First-principles data

harmonic transition-state theory on r2SCAN+rVV10//rev-vdW-DF2 gives the H-transfer step from adsorbed CHCHCO to the Ni(111) surface, CHCHCO* → CCHCO* + H* (remark: the same calculation in rev-vdW-DF2 missed its lab check on barriers) a log10 of the forward rate constant in s⁻¹ (200 °C) of 6.6, a log10 of the forward rate constant in s⁻¹ (300 °C) of 7.8, a log10 of the forward rate constant in s⁻¹ (400 °C) of 8.6 and a log10 of the backward rate constant in s⁻¹ (300 °C, per site at unit coverages) of 8.3.

r2SCAN gives a sodium interstitial defect in YAl$_{3}$N$_{4}$ (Cm, monoclinic) (alloy with an ordered atomic arrangement) a Bader charge of the Na atom (defect charge +1) of 0.81 e.

RPBE//rev-vdW-DF2 predicts that the surface reaction H$_{2}$O* + Cl* ⟶ HCl* + OH* on the Mo(110) slab (remark: the saddle is mainly another motion than the bond's breaking) has an activation barrier from the separately adsorbed reactants of 1.35 eV.

r2SCAN+rVV10 predicts that the (0001) surface of α-Al$_{2}$O$_{3}$ with 2.9 HF per nm² adsorbed on the clean surface (1.37 nm² surface cell) (remark: from a provisional projection) has a mean F-Al ICOHP (added F bonded to 1 Al) of -7.81 eV and a mean F-Al bond order ICOBI (added F bonded to 1 Al) of 0.66.

r2SCAN gives sulfur substituted for copper at the (101)[010] symmetrical tilt grain boundary in theta-CuAl$_{2}$ (substitutional at a Cu site 1.7 Å from the GB plane, one solute per 0.92 nm²) (remark: not checked against measurements; a lower structure of the clean boundary exists; the solute relaxes over 1 Å off that site) a segregation energy from a substitutional site in bulk CuAl2 (negative if bound) of -0.55 eV.

HSE06-D3(BJ)//r2SCAN+rVV10 gives the reaction O-H* + HfCl4 → O-HfCl3* + HCl at a full inhibitor layer of 1,2,4-triazole (bound by triazole + OH* → C2H2N3* + H2O; 3.4 per nm²) on amorphous SiO2 with 4.1 OH per nm² (1.45 nm² cell) (remark: not checked against measurements; one patch of a glass that a learned potential made; the slab has a lower form) a transition-state energy (relative to the separated reactants) of 1.00 eV, an activation barrier (from the adsorbed state) of 2.55 eV, a shift of the transition-state energy by the inhibitor (inhibited less uninhibited surface, each at its best site) of 1.73 eV, a reaction energy (from the separated reactants to the adsorbed products) of 0.54 eV and a reaction energy (from the separated reactants to the separated products) of 0.41 eV.

r2SCAN predicts that amorphous indium gallium zinc oxide (In:Ga:Zn = 2:1:3 in atomic ratio) with interstitial hydrogen (remark: a learned potential made the glass; not checked against measurements; the RPA puts such levels lower in energy; some of its traps are shallow in r2SCAN, and may ionise in a larger cell) has a standard deviation over sites of the transition level (+1/-1) of 0.20 eV and a standard deviation over sites of the transition level (+1/-1, after any downhill hop at each charge) of 0.21 eV.

scalar-relativistic CCSD(T) gives a two-atom system of uncharged In and Lu in free space (head-on approach along the lowest potential curve found, at the stated c.m. energy) (remark: not checked against measurements) a distance of closest approach (at 1 eV) of 2.224 Å, a distance of closest approach (at 3 eV) of 2.076 Å, a distance of closest approach (at 10 eV) of 1.815 Å, a distance of closest approach (at 30 eV) of 1.533 Å and a distance of closest approach (at 100 eV) of 1.225 Å.

LC-ωPBE-D3(BJ)/SMD//B3LYP-D4 predicts that the wet-etch step in which aqueous F⁻ breaks the Si-O bond of the SiO$_{2}$ cluster model Si(OH)$_{2}$F-OSi(OH)$_{3}$ (explicit solvation by 3 further H2O, 1 mol dm⁻³ etchant, by an associative mechanism) (remark: this method missed its lab check) has a Gibbs energy of the reactant complex relative to the separated reactants (25 °C) of -3.9 kJ/mol, a Gibbs energy of the first transition state relative to the separated reactants (Si-F forms, 25 °C) of 18.3 kJ/mol, a Gibbs energy of the intermediate relative to the separated reactants (adduct, 25 °C) of -4.2 kJ/mol, a Gibbs energy of the second transition state relative to the separated reactants (Si-O breaks, 25 °C) of 62.9 kJ/mol and a Gibbs energy of the product complex relative to the separated reactants (25 °C) of 8.6 kJ/mol.

r2SCAN predicts that O vacancy in amorphous In–Ga–Zn–O with a cation ratio In:Ga:Zn of 3:1:2 (average for O sites with 3 In nearest neighbors) (remark: a learned potential made the glass; not checked against measurements) has an energy relative to the average O site (charge +2) of -0.10 eV.

ωB97M-V/SMD//B3LYP-D4 with no outer waters and a literature proton hydration energy predicts that the aqueous equilibrium [Fe(C2HO4)(H2O)5]²⁺ ⇌ [Fe(C2O4)(H2O)4]⁺ + H2O + H⁺ (ligand, in any protonation state: oxalate) (remark: this method missed its lab check; the method's mean absolute error on like measurements is 4.1 log units) has a pKa at 25 °C of -11.7 and a standard Gibbs energy of reaction at 25 °C of -66.8 kJ/mol.

LAK on r2SCAN geometries predicts that an O atom (bonded to 1 In, 1 Ga and 1 Zn at 1.84 to 2.10 Å) in amorphous indium gallium zinc oxide with an atomic ratio of In:Ga:Zn = 4:2:3 (defect-free, melt-quenched sample 1) (remark: such values missed their lab check; a learned potential made the glass) has a quadrupole coupling C_Q of ¹⁷O of 5.20 MHz.